Simulation summary

scalar-relativistic ωB97M-V run on free pair of neutral manganese and yttrium atoms, lowest-energy state found, with respect to the isolated atoms (remark: not checked against measurements) finished: interaction energy (0.25 Å apart) = 10022.0 eV, interaction energy (0.3 Å apart) = 6659.0 eV, interaction energy (0.35 Å apart) = 4427.2 eV, interaction energy (0.4 Å apart) = 3056.3 eV, interaction energy (0.45 Å apart) = 2194.3 eV, interaction energy (0.5 Å apart) = 1609.4 eV
r2SCAN run on zinc-blende GeSi (space group F-43m), Pt on Si's site (remark: the spin is unsure) finished: unpaired electrons (charge +1) = 1, unpaired electrons (charge 0) = 0.0, unpaired electrons (charge -1) = 1, local moment on the Pt atom (charge +1, in its PAW sphere) = 0.22 μB, local moment on the Pt atom (charge -1, in its PAW sphere) = 0.23 μB
ωB97M-V/SMD//B3LYP-D4 run on the aqueous cleavage of the Si-Ge bond of SiH2F-GeH3 (a cluster model of SiGe) by OH⁻, 3 further explicit waters, etchant at 1 mol/L, associative path (remark: this method missed its lab check; rough, as its top isn't a saddle; ωB97M-V's barriers for Ge and SiGe are far above those from measured etch rates) finished: Gibbs energy barrier at 25 °C (largest rise from the reactants or any minimum reached first) = 34.7 kJ/mol, log10 of the Eyring rate per bond in s⁻¹ (25 °C, 1 mol/L of etchant) = 6.7
CCSD(T)//ωB97X-D3(BJ) run on loss of F⁻ from C2F5 on gas-phase electron attachment to leave neutral CF3CF, parent molecule: pentafluoroethyl radical (remark: not checked against measurements) finished: thermochemical threshold energy at 0 K = 1.35 eV
r2SCAN+rVV10 run on 0°-aligned SnS2-on-HfS2 heterobilayer in the AbC AbC registry, stacking sequence read from the bottom up, capital letters denote anions, lattice-matched by strain (remark: not checked against measurements) finished: valence band maximum relative to the vacuum above (at Γ) = -6.781 eV, share of the valence band maximum on layer 1 from the bottom = 99 %, share of the valence band maximum on layer 2 from the bottom = 1 %, conduction band minimum relative to the vacuum above (at M) = -5.243 eV, share of the conduction band minimum on layer 1 from the bottom = 52 %, share of the conduction band minimum on layer 2 from the bottom = 48 %
ωB97M-V//ωB97X-D3(BJ) run on gaseous Hf(NMe2)(OH)2⁻, anion of: (dimethylamido)dihydroxohafnium finished: ground-state spin multiplicity = 1
ωB97X-D3(BJ) run on product complex for the gas-phase ligand-exchange reaction BBr3 + AlH3 → BHBr2 + AlH2Br, spin multiplicity 1 finished: Al-Br distance (bond that the reaction forms) = 2.24 Å, Al-Br Mayer bond order (bond that the reaction forms) = 1.21
r2SCAN run on Rh (space group Fm-3m), unsupported 0.67-nm-thick nanosheet with (110) faces, made, 5 atomic planes, ordered array of 9.8 Cl adatoms per nm² on the upper surface (remark: magnetic here, unlike the bulk, perhaps spuriously) finished: height of Cl above the film's highest atom = 1.52 Å, shortest distance from adsorbed Cl to Rh = 2.43 Å, shortest distance from adsorbed Cl to Cl = 2.69 Å
rev-vdW-DF2 run on Q³ α-cristobalite SiO2(101) surface (4.9 SiOH nm⁻²), band of the symmetric C-H stretch of CH3 bonded to Ga (2 modes per cell) at the reacting site after the step O-H* + GaMe3 → O-GaMe2* + CH4, computational cell 1.6 nm² in area (remark: the product may have lower forms) finished: mean length of the stretching bonds = 1.101 Å
HSE06 ΔSCF on r2SCAN+rVV10 geometries run on hydroxylated α-Al2O3(0001), with 15.3 bridging OH per nm², I atom (bonded to Ti; accepting 2 H bonds from O; one of 4 alike) of intact adsorbed TiI4, coverage 0.73 per nm² (remark: not checked against measurements) finished: core-level I 3d5/2 binding-energy shift (relative to I bonded to Ti in gaseous titanium tetraiodide) = -3.35 eV
r2SCAN on r2SCAN+rVV10 geometries run on hydroxylated (0001) surface of wurtzite ZnO with 5.6 bridging OH groups per nm², Zn atom (in C2H5O3Zn; bonded to O, and to 2 O of the surface) of the adsorbed product of the step O-ZnEt* + O3 → O-Zn(OOOEt)* (earlier: ZnEt2 binds at O-H and loses Et as C2H6), θ = 0.92 nm⁻² (remark: the slab has an unscreened polarization field; the product may have lower forms) finished: Bader charge of Zn (ground state) = 1.23 e, Bader charge of Zn (with the core hole, counting its charge) = 1.77 e, adsorbate's gain of Bader electrons with the core hole (which overstates the charge transfer) = 0.29
r2SCAN+rVV10//rev-vdW-DF2 run on adsorbed OH on the Si-terminated (011) facet of IrSi (axes chosen so that b < a < c) (remark: the same calculation in rev-vdW-DF2 missed its lab check) finished: formation energy (against H2O(g) and H2(g)) = -1.43 eV
RPBE//rev-vdW-DF2 run on AlCpCl adsorbed on Al-terminated Al3Ta(110) (remark: the same calculation in rev-vdW-DF2 missed its lab check) finished: formation energy (against Al(s), CH4(g), HCl(g) and H2(g)) = 4.96 eV
HSE06 on r2SCAN+rVV10 geometries run on the 180° domain wall on (11-20) in wurtzite Zn0.667Mg0.333O, the armchair inversion boundary, one random arrangement of 240 sites (remark: not checked against measurements) finished: wall energy = 153 mJ/m², mean barrier for the wall to move one step, held flat = 120 mJ/m²
ωB97M-V//r2SCAN+rVV10 run on SiH2(NHtBu)2 adsorbed on chlorinated monoclinic HfO2(-111), with 2.3 terminal Cl and 6.9 bridging Cl per nm², coverage 0.76 per nm², intact (remark: not checked against measurements) finished: adsorption energy (negative if bound) = -0.80 eV
PBEsol at r2SCAN's lattice run on monoclinic ZrO2 (space group P2_1/c), hydrogen–tantalum defect pair (H_i–Ta_Zr), charge state 0, C1 symmetry finished: bond length H-Ta (at the defect) = 1.786 Å